Computed values

α-cristobalite-type SiO2(101) with 4.9 CH3/nm² attached to surface silicon atoms, C atom (in C4F6; bonded to 2 F and C) of reacted hexafluorobutadiene (turned into C5H3F6 (with CH3 from the slab, on Si)), θ = 0.61 nm⁻²; PBEsol ΔSCF on r²SCAN+rVV10 geometries (remark: not checked against measurements; other products may be lower); C 1s CLS vs. the C site with 2 F and one C as bonded neighbors in gas-phase C4F6 -1.56 eV